{"formula": "H interstitial defect in amorphous InGaZnO4", "case": "168-atom sample no. 8, Fermi level at the conduction band minimum, against ½H2", "xc": "HSE06", "remark": "a learned potential made the glass; the activation energy is too high, to judge by measurements; corrected for the glass's own relaxation", "combined formation (lowest) and long-range migration energy, E_f + Eb, in the +1 charge state [eV]": 0.40}